| compound | symmetry | system | method | remark | result |
|---|---|---|---|---|---|
| Ti2N | P42/mnm, #136 | boron hopping between interstitial positions | r²SCAN | not checked against measurements | migration barrier for diffusion along [001] (without zero-point energy) 0.53 eV; migration barrier for diffusion along [001] (with zero-point energy) 0.50 eV |
| Ti5Si3 | P63/mcm, #193 | fluorine hopping between interstitial positions | RPBE on rescaled r²SCAN geometries | not checked against measurements | migration barrier for diffusion along [001] (without zero-point energy) 1.57 eV; migration barrier for diffusion along [001] (with zero-point energy from r2SCAN) 1.58 eV |
| Ta4N5 | I4/m, #87 | hydrogen hopping between interstitial positions | PBEsol on rescaled r²SCAN geometries | not checked against measurements | migration barrier for diffusion along [001] (without zero-point energy) 2.03 eV; migration barrier for diffusion along [001] (with zero-point energy from r2SCAN) 1.95 eV |
| TaN | P-62m, #189 | sulfur hopping between interstitial positions, resting state: S_N + kicked-out N | PBEsol on rescaled r²SCAN geometries | not checked against measurements; the small cell strains the interstitial, raising its energy; the small cell strains the saddle, raising its energy; a lower path may have been missed | migration barrier for diffusion along [001] (without zero-point energy) 4.33 eV; migration barrier for diffusion along [001] (with zero-point energy from r2SCAN) 4.30 eV |